Simulation summary

According to r²SCAN on HSE06 geometries, the boron–vacancy complex (B_Mg–V_Mg) in MgO (space group Fm-3m) (charge 0, spin 1/2, about Cs symmetry, nucleus: O with 5 Mg at 2.02 to 2.07 Å, 3.06 Å from the atom with the most spin, mean of 2 alike) (remark: HSE06, which gave the structure, may spread the hole too far) has a ¹⁷O quadrupole coupling constant of 0.94 MHz and an integrated spin magnetization in the atom's Voronoi volume of 0.068 electrons.
At the r²SCAN on HSE06 geometries level, the hafnium–vacancy complex (Hf_Al–V_Al) in sapphire (Al2O3) (charge +1, spin 3/2, about C1 symmetry, nucleus: O with 4 Al at 1.88 to 2.05 Å, 5.12 Å from the atom with the most spin) (remark: the ground state is unsure) shows a ¹⁷O quadrupole coupling constant of -1.72 MHz and an integrated spin magnetization in the atom's Voronoi volume of 0.210 electrons.
According to r²SCAN on HSE06 geometries, Y on La's site next to interstitial O in hexagonal La2O3 (space group P-3m1) (charge -1, spin 1/2, about Cs symmetry, nucleus: O with 1 O at 2.09 Å and 5 La at 2.35 to 3.22 Å, 2.09 Å from the atom with the most spin) (remark: this charge is never the stable one) has a ¹⁷O quadrupole coupling constant of -6.37 MHz and an integrated spin magnetization in the atom's Voronoi volume of 0.414 electrons.
According to r²SCAN on HSE06 geometries, the zirconium–oxygen complex (Zr_Hf–O_i) in monoclinic HfO2 (charge -1, spin 1/2, about C1 symmetry, nucleus: O with 1 O at 2.03 Å and 3 Hf at 2.08 to 2.20 Å, 2.03 Å from the atom with the most spin) (remark: this charge is never the stable one) has a ¹⁷O quadrupole coupling constant of -4.06 MHz and an integrated spin magnetization in the atom's Voronoi volume of 0.381 electrons.
According to r²SCAN on HSE06 geometries, an iridium interstitial defect (Ir_i) in alpha-quartz SiO2 (space group P3221) (charge 0, spin 1/2, about C1 symmetry, nucleus: O with 2 Si at 1.61 to 1.63 Å, 2.91 Å from the atom with the most spin) has a ¹⁷O quadrupole coupling constant of -5.27 MHz and an integrated spin magnetization in the atom's Voronoi volume of 0.018 electrons.
According to r²SCAN on HSE06 geometries, potassium incorporated on the gallium sublattice (K_Ga) in monoclinic Ga2O3 (charge +2, spin 2, on the Ga site with 4 O at a mean 1.84 Å, about C1 symmetry, nucleus: O with 2 Ga at 1.97 to 1.99 Å and 1 K at 2.23 Å, with the most spin) (remark: a lower, rearranged state exists; the ground state is unsure) has a ¹⁷O quadrupole coupling constant of -12.5 MHz and an integrated spin magnetization in the atom's Voronoi volume of 0.812 electrons.
According to r²SCAN on HSE06 geometries, the lanthanum–vacancy complex (La_Zr–V_O) in zircon (ZrSiO4) (charge +2, spin 1/2, about C1 symmetry, nucleus: O with 1 Si at 1.60 Å, 1 Zr at 2.15 Å and 1 La at 2.44 Å, 2.43 Å from the atom with the most spin) (remark: the defect's images may have set the spin's place) has a ¹⁷O quadrupole coupling constant of 3.45 MHz and an integrated spin magnetization in the atom's Voronoi volume of 0.104 electrons.
According to r²SCAN on HSE06 geometries, the aluminum–vacancy complex (Al_Y–V_O) in cubic Y2O3 (space group Ia-3) (charge -1, spin 1/2, on the Y site with 6 O at a mean 2.28 Å, about C1 symmetry, nucleus: O with 4 Y at 2.25 to 2.34 Å, 4.35 Å from the atom with the most spin) has a ¹⁷O quadrupole coupling constant of -0.92 MHz and an integrated spin magnetization in the atom's Voronoi volume of 0.027 electrons.
At the r²SCAN on HSE06 geometries level, the silver–sodium complex (Ag_Zn–Na_Zn) in zincite (ZnO) (charge -1, spin 1/2, about Cs symmetry, nucleus: O with 4 Zn at 1.96 to 1.98 Å, 4.9 Å from the atom with the most spin, mean of 2 alike) (remark: sensitive to the k-mesh) shows a ¹⁷O quadrupole coupling constant of 0.46 MHz and an integrated spin magnetization in the atom's Voronoi volume of 0.009 electrons.
According to r²SCAN on HSE06 geometries, technetium incorporated on the indium sublattice (Tc_In) in cubic In2O3 (charge +3, spin 1/2, on the In site with 6 O at a mean 2.19 Å, about C2 symmetry, nucleus: O with 1 Tc at 1.85 Å and 3 In at 2.34 to 2.42 Å, 1.85 Å from the atom with the most spin, mean of 2 alike) has a ¹⁷O quadrupole coupling constant of 3.43 MHz and an integrated spin magnetization in the atom's Voronoi volume of 0.085 electrons.
According to r²SCAN on HSE06 geometries, ruthenium incorporated on the titanium sublattice (Ru_Ti) in rutile TiO2 (space group P42/mnm) (charge +3, spin 1/2, about Cs symmetry, nucleus: O with 3 Ti at 1.84 to 2.01 Å, 4.6 Å from the atom with the most spin, mean of 4 alike) has a ¹⁷O quadrupole coupling constant of 1.46 MHz and an integrated spin magnetization in the atom's Voronoi volume of 0.003 electrons.
According to r²SCAN on HSE06 geometries, the aluminum–germanium complex (Al_Zr–Ge_Zr) in monoclinic ZrO2 (charge 0, spin 1/2, about C1 symmetry, nucleus: O with 1 Al at 1.93 Å and 1 Zr at 2.21 Å, with the most spin) (remark: a lower, rearranged state exists) has a ¹⁷O quadrupole coupling constant of -12.8 MHz and an integrated spin magnetization in the atom's Voronoi volume of 0.763 electrons.
At the r²SCAN on HSE06 geometries level, the aluminum–silicon complex (Al_Si–Si_Hf) in zircon-type HfSiO4 (charge -2, spin 1/2, about C1 symmetry, nucleus: O with 2 Si at 1.65 to 1.77 Å and 1 Hf at 2.25 Å, 1.77 Å from the atom with the most spin) shows a ¹⁷O quadrupole coupling constant of 3.87 MHz and an integrated spin magnetization in the atom's Voronoi volume of 0.029 electrons.
According to r²SCAN on HSE06 geometries, the tantalum–hydrogen complex (Ta_Hf–H_i) in ordered Hf0.5Zr0.5O2 (space group Pc) (polar orthorhombic phase, Hf and Zr in alternate (001) planes, charge +1, spin 1/2, about C1 symmetry, nucleus: O with 1 Hf at 2.12 Å, 2 Zr at 2.15 to 2.23 Å and 1 Ta at 2.22 Å, 2.22 Å from the atom with the most spin) (remark: this charge is never the stable one) has a ¹⁷O quadrupole coupling constant of 0.79 MHz and an integrated spin magnetization in the atom's Voronoi volume of 0.036 electrons.
At the r²SCAN on HSE06 geometries level, Tc on Ge's site in rutile GeO2 (space group P42/mnm) (charge +1, spin 1, about C2h symmetry, nucleus: O with 3 Ge at 1.88 to 1.91 Å, 3.45 Å from the atom with the most spin, mean of 4 alike) (remark: the ground state is unsure) shows a ¹⁷O quadrupole coupling constant of 7.92 MHz and an integrated spin magnetization in the atom's Voronoi volume of 0.008 electrons.
At the r²SCAN on HSE06 geometries level, chromium incorporated on the titanium sublattice (Cr_Ti) in tetragonal SrTiO3 (space group I4/mcm) (charge 0, spin 1, about C1 symmetry, nucleus: O with 1 Ti at 1.89 Å, 1 Cr at 1.97 Å and 2 Sr at 2.69 to 2.70 Å, 1.97 Å from the atom with the most spin) (remark: some of the distortion may be the host's own) shows a ¹⁷O quadrupole coupling constant of -2.53 MHz and an integrated spin magnetization in the atom's Voronoi volume of 0.032 electrons.
At the r²SCAN on HSE06 geometries level, Au on Ga's site in InGaZnO4 (space group P2/m) (Ga and Zn ordered in rows, charge -1, spin 1/2, about Cs symmetry, nucleus: O with 1 Ga at 1.91 Å, 2 Zn at 2.03 Å and 1 Au at 2.14 Å, 2.14 Å from the atom with the most spin) shows a ¹⁷O quadrupole coupling constant of -1.98 MHz and an integrated spin magnetization in the atom's Voronoi volume of 0.111 electrons.